DFT results

Within Boltzmann equation in r2SCAN, monoclinic Pt₅Si₄ in No. 11 (temperature: 300) is found to have an average phonon linewidth-to-frequency ratio at 300 K from the Boltzmann transport equation with r2SCAN of 2.31 % and a wave-like tunneling fraction of the lattice thermal conductivity at 300 K from the Boltzmann transport equation with r2SCAN of 7.34 %.
Within Boltzmann equation in r2SCAN, B2 ScAl in No. 221 (temperature: 300) is found to have an average phonon linewidth-to-frequency ratio at 300 K from the Boltzmann transport equation with r2SCAN of 1.76 % and a wave-like tunneling fraction of the lattice thermal conductivity at 300 K from the Boltzmann transport equation with r2SCAN of 2.37 %.
Nb4CoGa in P4/mcc (temperature: 300) was studied in Boltzmann equation in r2SCAN, where its average phonon linewidth-to-frequency ratio at 300 K from the Boltzmann transport equation with r2SCAN equals 0.40 % and its wave-like tunneling fraction of the lattice thermal conductivity at 300 K from the Boltzmann transport equation with r2SCAN equals 1.24 %.